Calculated properties

compound, case, method, remark, energy relative to AbC AbbA stacking [meV per unit cell], vertical separation between the closest atomic planes of neighboring layers [angstrom], ΔV (top vacuum − bottom vacuum) [mV], interlayer shear mode (SM) frequency for rigid layers [1/cm], rigid-layer breathing mode frequency [1/cm]
"AlS/PtS2 bilayer with AlS in the GaSe structure on top, parallel, AbC BccB stacking", "anion positions in capital letters, lowest plane first, strained to remove the lattice mismatch", optB86b-vdW, not checked against measurements, 5.46, 3.098, 132.3, 17.9, 36.2